Computed values

- CrRh6Ga (P4/mmm): r2SCAN density of states within about 0.4 eV of the Fermi energy 0.915 states/eV per atom, spin polarization ratio near the Fermi energy 17.51 %, maximum local spin moment 2.330 Bohr magnetons
- GeSnC3 (Imm2, orthorhombic): r2SCAN density of states within about 0.4 eV of the Fermi energy 0.125 states/eV per atom